According to HSE06, cubic MnFe2Ge (space group F-43m, #216) has a calculated VBM–CBM gap of 0.00 eV. According to optB86b-vdW, monoclinic Bi2In2GaSbSe9 (space group Cm, #8) (remark: doubtful: the cells may differ in a second way, such as a distortion that only some of them made, so their differences needn't come from the stated change) has a calculated VBM–CBM gap of 0.38 eV.